Relaxed structures from a DFT study of Fe on Al's site at the Al core of the 30° Shockley partial in AlAs (F-43m)

They can include metastable forms and reference structures, such as a clean host or a free molecule. Learned potentials proposed many of the starting structures, and made any amorphous part.

The defect in the dipole's cell (Al287As288Fe, net moment 5 μB), relaxed in r2SCAN:
576
Lattice="21.4726 -19.6914 0.9582 20.3661 19.6914 -0.876 0 0 16.0645" pbc="T T T"
As 12.513 9.421 -0.378
Al 14.85 10.233 -0.256
Al 28.769 10.234 -0.312
As 17.218 6.143 -0.206
As 24.187 6.132 -0.174
Al 26.499 6.946 -0.228
Al 19.543 6.953 -0.173
As 19.514 9.411 -0.188
As 26.465 9.403 -0.234
Al 21.835 10.224 -0.182
As 14.875 12.697 -0.234
Al 17.207 13.517 -0.159
Al 24.148 13.499 -0.178
Al 17.287 3.688 -0.138
Al 24.258 3.675 -0.116
As 21.834 12.683 -0.148
As 17.27 15.977 -0.074
As 24.17 15.958 -0.102
Al 15.239 0.418 0.038
Al 22.069 0.4 0.03
Al 19.602 16.811 -0.047
As 12.994 -0.459 0.126
Al 26.908 -2.862 0.225
Al 13.015 -2.923 0.281
As 29.341 -6.952 0.383
As 31.689 -3.598 0.37
Al 10.744 -6.309 0.465
Al 31.67 -6.082 0.472
As 10.779 -3.896 0.47
As 8.401 -7.014 0.593
Al 6.102 -2.9 0.71
Al 34.043 -2.807 0.816
As 6.15 -0.427 0.85
Al 3.91 0.445 0.956
As 41.266 -0.417 1.058
Al 38.957 0.413 1.109
As 34.196 -0.363 1.217
As 4.236 2.888 1.206
Al 6.596 3.689 1.272
As 6.654 6.149 1.373
Al 34.552 3.75 1.468
As 34.585 6.201 1.514
As 32.244 3.014 1.642
Al 8.999 6.938 1.553
Al 11.347 10.269 1.608
As 11.44 2.821 1.664
As 13.707 6.141 1.708
Al 29.957 7.005 1.659
As 29.939 9.452 1.677
As 9.597 -0.614 1.756
Al 13.764 3.682 1.784
Al 27.724 3.682 1.833
As 20.708 6.134 1.843
As 27.664 6.143 1.773
Al 23.026 6.948 1.834
Al 16.039 6.957 1.789
As 16.022 9.417 1.764
As 22.993 9.405 1.822
Al 18.35 10.233 1.817
Al 25.308 10.218 1.783
As 25.299 12.675 1.814
As 30.075 -0.43 1.932
As 18.459 2.862 1.892
As 25.421 2.858 1.897
Al 20.778 3.677 1.905
As 18.363 12.693 1.851
Al 20.687 13.512 1.87
Al 23.057 16.805 1.933
As 23.256 -0.421 2.041
Al 25.563 0.402 2.009
As 20.738 15.973 1.953
As 16.306 -0.414 2.102
Al 11.787 0.406 2.054
Al 18.61 0.41 2.055
As 18.756 -16.815 2.204
Al 21.07 -15.986 2.166
As 21.143 -13.526 2.246
As 21.08 -3.691 2.181
Al 16.438 -2.871 2.21
Al 23.397 -2.875 2.184
Al 16.527 -12.688 2.307
Al 23.465 -12.707 2.254
As 16.531 -10.232 2.333
As 23.491 -10.246 2.282
Al 18.844 -9.42 2.286
Al 25.818 -9.431 2.325
As 18.822 -6.962 2.268
As 25.811 -6.97 2.297
Al 21.139 -6.148 2.25
As 14.14 -3.705 2.308
As 28.097 -3.69 2.273
Al 30.42 -2.832 2.308
Al 32.211 0.66 2.312
Al 14.181 -6.165 2.351
Al 28.139 -6.148 2.367
Al 9.564 -3.015 2.396
As 30.496 -10.276 2.467
Al 11.895 -9.452 2.465
As 11.88 -7.003 2.497
As 32.84 -6.944 2.512
Al 7.24 -6.207 2.613
Al 35.183 -6.153 2.721
As 7.254 -3.755 2.668
Al 7.5 0.416 2.736
As 35.239 -3.691 2.805
Al 37.592 -2.881 2.903
As 2.838 -0.421 2.971
Al 0.544 0.422 3.026
As 37.813 -0.427 3.106
Al 35.512 0.381 3.202
As 7.819 2.827 3.265
As 35.665 2.861 3.443
Al 33.433 6.997 3.542
Al 10.188 3.594 3.605
As 10.182 6.078 3.59
As 12.513 9.419 3.639
Al 31.146 3.821 3.678
As 31.104 6.255 3.665
Al 12.511 6.943 3.693
Al 28.78 10.243 3.701
As 14.944 2.858 3.832
As 28.889 2.86 3.831
As 17.212 6.135 3.811
As 24.193 6.135 3.84
Al 19.539 6.951 3.844
Al 26.504 6.957 3.785
As 19.515 9.41 3.827
As 26.472 9.415 3.781
Al 14.848 10.238 3.76
Al 21.837 10.228 3.834
As 14.868 12.703 3.784
Al 24.163 13.51 3.837
As 21.95 2.858 3.922
Al 17.277 3.677 3.882
Al 24.258 3.677 3.898
As 21.846 12.69 3.866
Al 17.202 13.514 3.862
As 24.217 15.975 3.911
Al 22.097 0.403 4.039
Al 28.992 0.384 3.977
As 17.257 15.973 3.954
Al 19.588 16.805 3.974
As 19.797 -0.418 4.056
As 26.689 -0.422 4.053
Al 15.084 0.41 4.077
As 22.221 -16.809 4.169
Al 17.601 -15.994 4.227
Al 24.551 -15.981 4.179
As 17.608 -3.695 4.214
As 24.575 -3.697 4.214
Al 19.915 -2.873 4.181
Al 26.897 -2.87 4.249
As 12.747 -0.427 4.19
As 17.668 -13.528 4.299
As 24.627 -13.521 4.265
Al 19.982 -12.705 4.262
Al 26.96 -12.706 4.329
As 20.001 -10.243 4.291
As 26.996 -10.241 4.346
Al 22.321 -9.426 4.287
As 15.354 -6.973 4.343
As 22.306 -6.967 4.267
Al 17.662 -6.151 4.278
Al 24.63 -6.154 4.291
Al 12.957 -2.882 4.301
As 13.069 -10.252 4.442
Al 15.375 -9.428 4.353
As 29.345 -6.946 4.398
As 31.707 -3.587 4.382
Al 29.331 -9.423 4.451
Al 10.689 -6.149 4.489
Al 31.675 -6.076 4.487
As 10.645 -3.657 4.501
As 8.395 -6.994 4.608
Al 6.173 -2.898 4.721
Al 34.086 -2.847 4.82
As 6.435 -0.432 4.815
Al 4.092 0.414 4.94
Al 32.285 0.666 4.91
As 41.212 -0.422 5.09
Al 38.916 0.415 5.157
As 4.266 2.872 5.212
As 34.429 -0.44 5.253
Al 6.613 3.678 5.27
As 6.663 6.142 5.377
Al 34.572 3.755 5.476
As 34.594 6.204 5.531
Al 9.004 6.938 5.562
Al 11.346 10.27 5.623
As 11.396 2.791 5.705
As 32.282 3 5.661
As 13.695 6.122 5.728
Al 29.952 7.012 5.691
As 29.937 9.457 5.698
Al 13.74 3.657 5.809
Al 27.717 3.686 5.823
As 27.66 6.146 5.787
Al 16.031 6.947 5.804
Al 23.027 6.946 5.848
As 16.019 9.408 5.776
As 22.992 9.404 5.838
Al 18.349 10.226 5.832
Al 25.307 10.214 5.799
As 25.293 12.669 5.835
As 18.464 2.863 5.906
As 25.415 2.859 5.912
Al 20.782 3.677 5.919
As 20.71 6.134 5.858
As 18.366 12.686 5.864
Al 20.689 13.51 5.881
Al 23.064 16.81 5.934
As 30.278 -0.364 5.974
Al 18.624 0.409 6.038
Al 25.535 0.402 6.044
As 20.745 15.971 5.96
As 16.326 -0.42 6.054
As 23.236 -0.424 6.071
As 18.745 -16.814 6.223
Al 21.063 -15.984 6.185
As 21.077 -3.692 6.204
Al 16.439 -2.876 6.209
Al 23.393 -2.877 6.204
As 21.139 -13.523 6.263
Al 16.534 -12.686 6.323
Al 23.461 -12.698 6.271
As 23.492 -10.238 6.298
Al 18.846 -9.419 6.305
Al 25.82 -9.423 6.343
As 18.821 -6.962 6.29
As 25.82 -6.96 6.313
Al 21.138 -6.149 6.27
As 14.141 -3.713 6.286
As 28.124 -3.668 6.285
Al 30.453 -2.797 6.32
Al 11.656 0.392 6.272
As 16.533 -10.231 6.354
Al 11.894 -9.456 6.449
As 11.883 -7.008 6.443
Al 14.185 -6.171 6.351
Al 28.151 -6.132 6.382
As 30.497 -10.276 6.481
As 32.837 -6.943 6.529
Al 7.235 -6.218 6.641
Al 9.536 -3.012 6.633
Al 35.18 -6.156 6.749
As 7.231 -3.771 6.722
As 35.228 -3.695 6.848
Al 37.58 -2.877 6.932
As 2.871 -0.414 6.917
Al 0.571 0.421 6.997
Al 7.366 0.441 6.958
As 37.773 -0.419 7.169
As 9.539 -0.605 7.256
Al 35.475 0.438 7.295
As 7.78 2.861 7.302
As 35.666 2.896 7.474
Al 10.165 3.612 7.635
As 10.173 6.09 7.609
Al 33.428 7.004 7.556
Al 31.126 3.754 7.677
As 31.115 6.207 7.674
Al 12.508 6.945 7.709
As 12.513 9.42 7.654
Al 28.769 10.234 7.72
As 14.966 2.861 7.844
As 28.857 2.884 7.839
As 17.217 6.143 7.826
Al 26.499 6.946 7.803
As 19.514 9.411 7.844
As 26.465 9.403 7.798
Al 14.851 10.23 7.775
Al 21.834 10.224 7.85
As 14.878 12.692 7.798
Al 29.041 0.436 7.934
As 21.947 2.856 7.941
Al 17.287 3.689 7.894
Al 24.258 3.675 7.916
As 24.187 6.132 7.858
Al 19.543 6.953 7.859
As 21.834 12.683 7.884
Al 17.21 13.51 7.875
Al 24.148 13.499 7.855
As 24.17 15.958 7.931
As 26.738 -0.412 8.043
As 17.276 15.97 7.963
Al 19.608 16.807 7.987
As 19.76 -0.415 8.08
Al 15.238 0.418 8.07
Al 22.07 0.4 8.063
As 22.229 -16.81 8.176
Al 24.559 -15.983 8.183
As 17.59 -3.689 8.232
As 24.585 -3.69 8.228
Al 19.901 -2.871 8.198
As 12.993 -0.459 8.158
Al 17.609 -15.986 8.254
As 17.672 -13.523 8.319
As 24.629 -13.523 8.272
Al 19.986 -12.702 8.281
Al 26.965 -12.717 8.339
As 20.005 -10.241 8.308
Al 22.325 -9.424 8.304
As 22.312 -6.964 8.283
Al 17.651 -6.148 8.296
Al 24.636 -6.149 8.306
Al 13.015 -2.923 8.313
Al 26.909 -2.863 8.257
As 26.996 -10.249 8.36
Al 15.364 -9.424 8.37
As 15.338 -6.966 8.362
As 29.341 -6.952 8.415
As 31.692 -3.597 8.403
As 13.049 -10.231 8.459
Al 29.33 -9.428 8.466
Al 10.743 -6.309 8.497
Al 31.67 -6.082 8.505
As 10.778 -3.896 8.502
As 8.401 -7.014 8.625
Al 6.102 -2.9 8.742
Al 34.05 -2.826 8.85
As 6.15 -0.426 8.882
Al 3.91 0.445 8.988
As 41.282 -0.422 9.093
As 34.228 -0.382 9.249
Al 38.982 0.412 9.158
As 4.236 2.888 9.238
Al 6.595 3.688 9.304
As 6.653 6.149 9.405
Al 34.553 3.75 9.514
As 34.587 6.199 9.545
Al 8.999 6.937 9.586
Al 11.346 10.266 9.64
As 11.44 2.821 9.696
As 32.245 3.016 9.682
As 13.707 6.141 9.74
Al 29.956 7.006 9.693
As 29.939 9.453 9.71
As 9.597 -0.613 9.788
Al 13.764 3.682 9.816
As 27.663 6.144 9.805
Al 16.039 6.956 9.821
As 16.022 9.415 9.797
Al 25.308 10.218 9.815
As 25.298 12.675 9.846
As 18.458 2.863 9.924
As 25.421 2.859 9.93
Al 20.777 3.678 9.937
Al 27.724 3.683 9.866
As 20.707 6.134 9.875
Al 23.025 6.948 9.866
As 22.993 9.406 9.854
Al 18.351 10.231 9.851
As 18.364 12.691 9.886
Al 20.687 13.51 9.903
As 30.102 -0.423 9.979
Al 25.566 0.402 10.042
As 20.739 15.971 9.989
Al 23.058 16.804 9.967
As 16.305 -0.414 10.134
As 23.259 -0.421 10.073
Al 11.786 0.406 10.086
Al 18.609 0.41 10.087
As 18.761 -16.816 10.24
Al 21.075 -15.985 10.2
As 21.08 -3.69 10.213
Al 16.438 -2.871 10.242
Al 23.398 -2.875 10.216
As 21.144 -13.525 10.278
Al 16.529 -12.69 10.341
Al 23.466 -12.706 10.287
As 23.491 -10.245 10.314
Al 18.845 -9.42 10.318
As 18.823 -6.963 10.3
As 25.812 -6.969 10.329
Al 21.139 -6.148 10.283
As 14.139 -3.705 10.34
As 28.099 -3.688 10.305
Al 30.424 -2.834 10.344
Al 32.248 0.661 10.338
As 16.532 -10.234 10.365
Al 25.818 -9.43 10.357
Al 14.181 -6.165 10.383
Al 28.14 -6.147 10.398
Al 9.564 -3.015 10.428
As 30.495 -10.277 10.5
Al 11.894 -9.452 10.497
As 11.88 -7.002 10.529
As 32.839 -6.947 10.544
Al 7.24 -6.206 10.645
As 7.254 -3.755 10.7
Al 35.185 -6.163 10.755
As 35.243 -3.705 10.836
Al 7.5 0.416 10.768
Al 37.595 -2.887 10.937
As 2.843 -0.422 11.005
As 37.826 -0.434 11.143
Al 0.551 0.421 11.062
Al 35.528 0.372 11.241
As 7.819 2.826 11.297
As 35.669 2.853 11.479
Al 10.188 3.594 11.637
As 10.181 6.077 11.623
Al 33.435 6.996 11.574
Al 31.145 3.825 11.717
As 31.104 6.257 11.698
Al 12.511 6.942 11.726
As 12.513 9.417 11.672
Al 28.78 10.244 11.733
As 17.212 6.135 11.844
Al 26.503 6.958 11.817
As 26.471 9.415 11.813
Al 14.848 10.235 11.794
As 14.868 12.699 11.82
As 14.943 2.858 11.864
As 28.888 2.864 11.865
Al 17.277 3.677 11.914
Al 24.257 3.678 11.929
As 24.192 6.136 11.872
Al 19.539 6.95 11.877
As 19.515 9.41 11.861
Al 21.837 10.227 11.866
As 21.846 12.689 11.9
Al 17.201 13.513 11.896
Al 24.163 13.509 11.87
As 24.217 15.975 11.945
Al 28.995 0.388 12.014
As 21.949 2.858 11.953
As 17.256 15.973 11.99
Al 19.587 16.806 12.008
As 19.796 -0.418 12.087
As 26.694 -0.421 12.085
Al 15.084 0.411 12.109
Al 22.095 0.404 12.069
As 22.222 -16.809 12.203
Al 24.551 -15.981 12.212
As 17.608 -3.695 12.246
As 24.575 -3.696 12.246
Al 19.914 -2.873 12.213
As 12.746 -0.427 12.223
Al 17.604 -15.997 12.265
As 17.669 -13.53 12.333
As 24.627 -13.522 12.298
Al 19.983 -12.706 12.295
As 20.001 -10.243 12.323
Al 22.321 -9.426 12.319
As 22.306 -6.966 12.299
Al 17.662 -6.151 12.311
Al 24.631 -6.153 12.323
Al 12.957 -2.882 12.333
Al 26.898 -2.87 12.281
Al 26.959 -12.707 12.362
As 26.995 -10.242 12.378
Al 15.375 -9.427 12.384
As 15.354 -6.973 12.374
As 29.343 -6.949 12.43
As 31.7 -3.597 12.414
As 13.07 -10.252 12.474
Al 29.33 -9.425 12.483
Al 10.689 -6.148 12.521
Al 31.673 -6.084 12.519
As 10.645 -3.657 12.533
As 8.394 -6.993 12.64
Al 6.173 -2.898 12.754
Al 34.076 -2.857 12.839
As 6.436 -0.432 12.848
Al 4.094 0.414 12.975
Al 32.304 0.661 12.97
As 41.215 -0.421 13.122
Al 38.916 0.411 13.2
As 4.266 2.871 13.245
As 34.45 -0.462 13.289
Al 6.613 3.678 13.303
As 6.663 6.142 13.409
Al 34.583 3.749 13.521
As 34.595 6.202 13.561
Al 9.004 6.937 13.595
As 11.396 2.791 13.737
As 32.288 2.999 13.693
Al 29.951 7.015 13.723
As 29.936 9.459 13.73
Al 11.346 10.268 13.655
Al 13.74 3.657 13.842
As 13.695 6.122 13.76
As 27.658 6.148 13.818
Al 16.031 6.947 13.837
As 16.019 9.408 13.811
Al 25.307 10.214 13.832
As 18.464 2.862 13.938
As 25.412 2.859 13.942
Al 27.714 3.688 13.856
As 20.71 6.134 13.89
Al 23.027 6.946 13.88
As 22.992 9.403 13.87
Al 18.348 10.226 13.865
As 18.366 12.687 13.898
As 25.294 12.669 13.867
Al 20.689 13.51 13.915
As 30.283 -0.364 14.008
Al 20.781 3.677 13.952
As 20.744 15.971 13.994
Al 23.063 16.81 13.967
As 16.326 -0.42 14.086
As 23.233 -0.424 14.101
Al 18.624 0.409 14.07
Al 25.53 0.402 14.072
Al 21.061 -15.985 14.22
As 21.076 -3.692 14.236
Al 16.439 -2.876 14.241
Al 23.393 -2.877 14.236
As 18.744 -16.816 14.262
As 21.139 -13.523 14.295
Al 23.461 -12.699 14.304
As 23.492 -10.238 14.33
Al 18.846 -9.419 14.337
As 18.821 -6.962 14.323
As 25.82 -6.96 14.345
Al 21.138 -6.149 14.302
As 14.141 -3.713 14.318
As 28.122 -3.668 14.318
Al 11.656 0.392 14.305
Al 16.533 -12.685 14.356
As 16.533 -10.23 14.386
Al 25.82 -9.423 14.376
Al 14.185 -6.17 14.383
Al 28.15 -6.133 14.414
Al 30.451 -2.799 14.354
As 30.496 -10.278 14.513
Al 11.894 -9.455 14.481
As 11.883 -7.008 14.475
As 32.836 -6.946 14.561
Al 7.235 -6.218 14.673
Al 9.536 -3.011 14.666
Al 35.177 -6.152 14.781
As 7.231 -3.771 14.755
As 35.22 -3.692 14.878
Al 37.569 -2.863 14.961
As 2.869 -0.414 14.95
Al 0.569 0.421 15.031
Al 7.367 0.441 14.991
As 37.73 -0.404 15.188
As 9.54 -0.605 15.289
Fe 35.425 0.435 15.336
As 7.78 2.861 15.335
As 35.667 2.871 15.511
As 10.173 6.09 15.641
Al 33.429 7.003 15.586
Al 10.165 3.612 15.668
Al 31.125 3.755 15.708
As 31.114 6.208 15.703
Al 12.508 6.946 15.742
As 14.966 2.861 15.877
As 28.855 2.885 15.868
Al 29.029 0.436 15.958
As 21.946 2.856 15.973
As 19.759 -0.415 16.112
As 26.728 -0.412 16.07
As 22.229 -16.811 16.209
Al 24.559 -15.983 16.215
Al 19.901 -2.871 16.23
Al 17.595 -15.981 16.287
As 24.629 -13.524 16.305
Al 19.986 -12.701 16.313
As 20.006 -10.24 16.34
Al 22.325 -9.424 16.337
As 22.311 -6.964 16.315
Al 17.651 -6.148 16.328
Al 24.635 -6.149 16.338
As 17.59 -3.689 16.264
As 24.584 -3.691 16.26
As 17.673 -13.518 16.351
Al 26.965 -12.717 16.371
As 26.996 -10.25 16.392
Al 15.364 -9.424 16.402
As 15.338 -6.965 16.394
As 13.049 -10.231 16.49
Al 29.329 -9.428 16.498
